Simulation summary

| crystal | symmetry | method | remark | formation energy [eV/atom] |
|---|---|---|---|---|
| Nb2Ta2CN2 | Imm2 | HSE06 | - | -0.94 |
| SrH2PbO2Cl2 | Cm | r2SCAN | - | -1.83 |
| MgZnP | C2/m | SCAN | doubtful: it includes the strain energy of another functional's geometry | -0.40 |
| Mg2Pb2SSe3 | P3m1 | PBEsol | - | -0.76 |
| La2Ni3PdAs4 | C222 | r2SCAN | - | -0.91 |
| La2AlSi | Amm2 | r2SCAN | - | -0.66 |
| VTlF3 | Pm-3m | PBEsol | - | -2.14 |
| In3BiO7 | Cmcm | BLYP | doubtful: it includes the strain energy of another functional's geometry | -1.20 |
| CsNaGe2F6 | Pm | r2SCAN | - | -2.57 |
| CoCu8 | I4/mmm | r2SCAN | - | 0.05 |
| NaZr2SbTe2 | R-3m | TPSS | doubtful: it includes the strain energy of another functional's geometry | -0.88 |
| K2SeI4 | I4/mmm | WC | doubtful: it includes the strain energy of another functional's geometry | -1.00 |
| ZnPbBi2 | I-42d | r2SCAN | - | 0.09 |
| TaMnRh2 | P4/mmm | LDA | doubtful: it includes the strain energy of another functional's geometry | -0.37 |
| BaSrPd2Ga2Sn4 | Amm2 | rMS-RPBEl | doubtful: it includes the strain energy of another functional's geometry | -0.66 |
| Cs5AuS2Se | P4/mmm | r2SCAN | - | -1.05 |
| ordered Mg0.2Zn0.8Se | I-4 | MACE-MPA-0 (machine-learned potential) | - | -0.83 |
| V4C2PS | P-6m2 | PBEsol | - | -0.83 |
| GaAlB2N4 | Cm | r2SCAN | - | -0.95 |
| HgInSbSe | R3m | HSE06 | doubtful: it includes the strain energy of another functional's geometry | -0.29 |
| β-magnesium silver antimonide | - | LDA | doubtful: it includes the strain energy of another functional's geometry | -0.21 |
| MgCd2SSe2 | Cmc2_1 | WC | doubtful: it includes the strain energy of another functional's geometry | -0.82 |
| Ti2PdAgAl2 | P-6m2 | r2SCAN | - | -0.42 |
| Zr2MoRh | P4/mmm | RPA@r2SCAN | - | -0.44 |